{"compound": "Ca3Cu8Ga3", "space_group": "P-1", "system": "neutral calcium vacancy (V_Ca) (4-fold site), 28 atoms per supercell", "method": "DFT-r2SCAN", "electronic density of states near the Fermi level (within about 0.4 eV) [states/eV per atom]": 0.399}
{"compound": "SiC", "space_group": "Cm", "method": "HISS", "electronic density of states near the Fermi level (within about 0.4 eV) [states/eV per atom]": 0.058}
{"compound": "Lu2Pt", "space_group": "Pnma", "system": "(010) surface plane, 9.2 Å thick", "method": "DFT-HSE06", "electronic density of states near the Fermi level (within about 0.4 eV) [states/eV per atom]": 0.689}
{"compound": "L12 NbIr3", "system": "rhenium replacing niobium (Re_Nb), sublattice concentration 1/8", "method": "TASK", "electronic density of states near the Fermi level (within about 0.4 eV) [states/eV per atom]": 0.406}
{"compound": "Ge4SiC", "space_group": "I-4m2", "system": "gallium replacing germanium (Ga_Ge) (next to 2 C and 2 Ge), sublattice concentration 1/20", "method": "DFT-r2SCAN", "electronic density of states near the Fermi level (within about 0.4 eV) [states/eV per atom]": 0.128}
{"compound": "AgCuIn4", "space_group": "Fmmm", "system": "nickel replacing copper (Ni_Cu), sublattice concentration 1/4", "method": "DFT-r2SCAN", "electronic density of states near the Fermi level (within about 0.4 eV) [states/eV per atom]": 0.377}
{"compound": "ordered Ba0.5Sr0.5Al2", "space_group": "F-43m", "system": "lanthanum replacing strontium (La_Sr), sublattice concentration 1/4", "method": "SG4", "electronic density of states near the Fermi level (within about 0.4 eV) [states/eV per atom]": 0.500}
{"compound": "In3As2Sb", "space_group": "P-3m1", "system": "neutral In-on-As antisite, 24-atom cell", "method": "mBEEF", "electronic density of states near the Fermi level (within about 0.4 eV) [states/eV per atom]": 0.450}
{"compound": "Rb2RhF6", "space_group": "P-3m1", "method": "DFT-PBEsol", "electronic density of states near the Fermi level (within about 0.4 eV) [states/eV per atom]": 0.569, "spin polarization around the Fermi energy [%]": -59.77, "maximum site-projected spin moment [μB]": 0.586}
{"compound": "Mg6YAg4", "space_group": "P-6m2", "system": "neutral silver vacancy (V_Ag) (9-fold site), 33 atoms per supercell", "method": "r2SCAN+rVV10", "electronic density of states near the Fermi level (within about 0.4 eV) [states/eV per atom]": 0.404}
{"compound": "ScNiAl", "space_group": "P31m", "method": "TM", "electronic density of states near the Fermi level (within about 0.4 eV) [states/eV per atom]": 0.707}
{"compound": "Nb3V8Al", "space_group": "P3m1", "system": "neutral aluminum-on-niobium antisite (Al_Nb) (next to 4 Nb and 12 V), 36 atoms per supercell", "method": "r2SCAN+SOC", "electronic density of states near the Fermi level (within about 0.4 eV) [states/eV per atom]": 1.134}
{"compound": "Ag5InSn", "space_group": "P4/mmm", "system": "germanium replacing tin (Ge_Sn), sublattice concentration 1/4", "method": "DFT-PBEsol", "remark": "doubtful: it relaxed to a cell whose proportions differ from the given one's by over 8%", "electronic density of states near the Fermi level (within about 0.4 eV) [states/eV per atom]": 0.362}
{"compound": "Ca3PtZn8", "space_group": "R-3m", "method": "BEEF-vdW", "electronic density of states near the Fermi level (within about 0.4 eV) [states/eV per atom]": 0.433}
{"compound": "ordered Hf0.5Zr0.5N", "space_group": "Pmmn", "system": "neutral hafnium vacancy (V_Hf), 32 atoms per supercell", "method": "DFT-PBEsol", "electronic density of states near the Fermi level (within about 0.4 eV) [states/eV per atom]": 0.271}
{"compound": "SrCaAu2Ga2", "space_group": "C2/m", "method": "BLYP", "electronic density of states near the Fermi level (within about 0.4 eV) [states/eV per atom]": 0.537}